Calculated properties

1. orthorhombic CdZn3SeTe3 (space group Pmm2, #25): MACE-MPA-0 (machine-learned potential) lowest ω_opt(Γ) (< 0 if imaginary) 44.07 1/cm
2. cubic NiRu3Si8 (space group Pm-3m, #221): LDA lowest ω_opt(Γ) (< 0 if imaginary) -85.30 1/cm
3. InTe (space group Fm-3m), -1% biaxial strain in the (001) plane: SevenNet-0 (machine-learned potential) lowest ω_opt(Γ) (< 0 if imaginary) 43.49 1/cm
4. orthorhombic SiGe (space group Pmma, #51), uniaxial strain ∥ [001]: +3.6%: GFN1-xTB (tight binding) lowest ω_opt(Γ) (< 0 if imaginary) 86.74 1/cm
5. HfZrO4 (space group Pmmn), -1% biaxial strain in the (001) plane: PBEsol lowest ω_opt(Γ) (< 0 if imaginary) 48.79 1/cm, one-third of the trace of the high-frequency dielectric tensor 5.357, n_∞ (orientational average) 2.314
6. trigonal SnGe3 (space group P-3m1, #164), (0001) in-plane biaxial strain of +4.5%, no out-of-plane cell relaxation: PBEsol lowest ω_opt(Γ) (< 0 if imaginary) 37.64 1/cm
7. monoclinic In2S3 (space group Cc, #9): r2SCAN lowest ω_opt(Γ) (< 0 if imaginary) 35.59 1/cm
8. t-ZrO2, uniaxial strain ∥ [001]: +1.5%: rigid-ion Morse (force field) (remark: doubtful: this method may have relaxed the cell to another structure than the given one) lowest ω_opt(Γ) (< 0 if imaginary) 420.5 1/cm
9. γ-MoC: PET-OMat-S (machine-learned potential) lowest ω_opt(Γ) (< 0 if imaginary) 547.0 1/cm
10. marcasite FeTe2, uniaxially strained by -3% along [010], zero transverse strain: PBE lowest ω_opt(Γ) (< 0 if imaginary) 112.8 1/cm
11. orthorhombic PdSb4 (space group Ccce, #68): PET-OMat-S (machine-learned potential) lowest ω_opt(Γ) (< 0 if imaginary) 40.52 1/cm
12. CdHgTe2 (space group P3m1): PBEsol lowest ω_opt(Γ) (< 0 if imaginary) 21.23 1/cm
13. orthorhombic In3PAs2 (space group Pmm2, #25), (001)-plane biaxial strain: +1%: PBEsol lowest ω_opt(Γ) (< 0 if imaginary) 41.29 1/cm
14. elpasolite Cs2LiYCl6: PET-OMAD-S+D3(BJ) (machine-learned potential) lowest ω_opt(Γ) (< 0 if imaginary) 46.86 1/cm
15. cubic Fe5W3 (space group Im-3m, #229): EAM (force field) lowest ω_opt(Γ) (< 0 if imaginary) 104.1 1/cm
16. trigonal InGaAsSb (space group P3m1, #156): PBE lowest ω_opt(Γ) (< 0 if imaginary) 39.64 1/cm
17. wurtzite AlP, uniaxial strain ∥ [1-100]: -1%: BLYP lowest ω_opt(Γ) (< 0 if imaginary) 113.0 1/cm
18. 1T-SnSe2: revPBE+D3(BJ) lowest ω_opt(Γ) (< 0 if imaginary) 134.6 1/cm
19. tetragonal ZrZn2In (space group P4/mmm, #123): MACE-MPA-0 (machine-learned potential) lowest ω_opt(Γ) (< 0 if imaginary) 101.1 1/cm
20. 4H-ZnSe (space group P63mc): PBEsol lowest ω_opt(Γ) (< 0 if imaginary) 43.85 1/cm
21. orthorhombic Ta2VCN2 (space group Amm2, #38): PET-MAD-S 1.6 (machine-learned potential) lowest ω_opt(Γ) (< 0 if imaginary) 178.7 1/cm
22. CdZnCl4, sheet, +2.4% biaxial strain in its plane: PBE lowest ω_opt(Γ) (< 0 if imaginary) 58.29 1/cm
23. demicheleite-(Br) (BiSBr): rVV10 lowest ω_opt(Γ) (< 0 if imaginary) 25.73 1/cm
24. cubic V2WNb (space group Fm-3m, #225): PET-OMat-S (machine-learned potential) lowest ω_opt(Γ) (< 0 if imaginary) 158.0 1/cm